First-principles data

half-Heusler TiPtSn (F-43m) by r2SCAN → formation energy -0.94 eV per atom
Eu2O2(SO4) (C2/c) by HSEsol → lattice parameter along the a axis 13.694 Å, b-axis lattice constant 4.138 Å, lattice constant c 8.015 Å, unit-cell angle β 107.37 deg
zinc-blende ZnS (F-43m) by r2SCAN+D3 (remark: of the electrons alone, at long wavelengths) → refractive index 2.33, birefringence 0.000; vs experiment: refractive index = 2.35 (sphalerite, at 589 nm); ZnS (wurtzite, P63mc): size of the birefringence = 0.004 (single crystal, at 1400 nm)
orthorhombic YFeO3 (Pnma) by HSE06+D3 (remark: of the electrons alone, at long wavelengths) → refractive index 2.23, birefringence 0.0506; vs experiment: size of the birefringence = 0.034 (single crystal, n_a - n_b, light along c, wavelengths 1100-1800 nm; later compensator data somewhat smaller, polarization rotation spectrum)